Ru2MnSn (space group Fm-3m) by r2SCAN → imaginary part of the interband dielectric function at 3 eV 18, imaginary part of the interband dielectric function at 5 eV 7.5
monoclinic C6 La1 Y2 (space group C2/m, monoclinic) by r2SCAN → imaginary part of the interband dielectric function at 3 eV 0.90, imaginary part of the interband dielectric function at 5 eV 2.4
hexagonal Au1 Ga1 Y1 (space group P-6m2, hexagonal) by r2SCAN → imaginary part of the interband dielectric function at 0.5 eV 23, imaginary part of the interband dielectric function at 0.75 eV 36, imaginary part of the interband dielectric function at 1 eV 39, imaginary part of the interband dielectric function at 1.25 eV 29, imaginary part of the interband dielectric function at 1.5 eV 17, imaginary part of the interband dielectric function at 2 eV 19
rhombohedral Ce2 Co1 Ru3 (space group R-3m, rhombohedral) by r2SCAN → imaginary part of the interband dielectric function at 0.5 eV 91, imaginary part of the interband dielectric function at 0.75 eV 77, imaginary part of the interband dielectric function at 1 eV 65, imaginary part of the interband dielectric function at 1.25 eV 60, imaginary part of the interband dielectric function at 1.5 eV 54, imaginary part of the interband dielectric function at 2 eV 35
Y3Mg3PtCuAu (space group P-6) by r2SCAN → imaginary part of the interband dielectric function at 3 eV 8.1, imaginary part of the interband dielectric function at 5 eV 6.2
tetragonal Rh1 Sc1 Sn4 (space group I4/mcm, tetragonal) by r2SCAN → imaginary part of the interband dielectric function at 3 eV 17, imaginary part of the interband dielectric function at 5 eV 8.2
orthorhombic As2 La1 Pd4 (space group Cmmm, orthorhombic) by r2SCAN → imaginary part of the interband dielectric function at 3 eV 11, imaginary part of the interband dielectric function at 5 eV 7.0
cubic Ir4 La1 Mg1 (space group F-43m, cubic) by r2SCAN → imaginary part of the interband dielectric function at 0.5 eV 87, imaginary part of the interband dielectric function at 0.75 eV 78, imaginary part of the interband dielectric function at 1 eV 63, imaginary part of the interband dielectric function at 1.25 eV 44, imaginary part of the interband dielectric function at 1.5 eV 48, imaginary part of the interband dielectric function at 2 eV 30
Sc6WTe2 (space group P-62m) by r2SCAN → imaginary part of the interband dielectric function at 0.5 eV 36, imaginary part of the interband dielectric function at 0.75 eV 43, imaginary part of the interband dielectric function at 1 eV 25, imaginary part of the interband dielectric function at 1.25 eV 23, imaginary part of the interband dielectric function at 1.5 eV 21, imaginary part of the interband dielectric function at 2 eV 24
rhombohedral Ag3 Sn1 Te3 (space group R-3, rhombohedral) by r²SCAN+rVV10 → imaginary part of the interband dielectric function at 0.5 eV 35, imaginary part of the interband dielectric function at 0.75 eV 20, imaginary part of the interband dielectric function at 1 eV 11, imaginary part of the interband dielectric function at 1.25 eV 9.0, imaginary part of the interband dielectric function at 1.5 eV 7.3, imaginary part of the interband dielectric function at 2 eV 15
orthorhombic Bi1 P2 Sc4 (space group Cmcm, orthorhombic) by r2SCAN → imaginary part of the interband dielectric function at 0.5 eV 32, imaginary part of the interband dielectric function at 0.75 eV 19, imaginary part of the interband dielectric function at 1 eV 11, imaginary part of the interband dielectric function at 1.25 eV 7.9, imaginary part of the interband dielectric function at 1.5 eV 7.5, imaginary part of the interband dielectric function at 2 eV 12
Ta2S8I (space group I422) by r²SCAN+rVV10 → imaginary part of the interband dielectric function at 3 eV 8.4, imaginary part of the interband dielectric function at 5 eV 7.4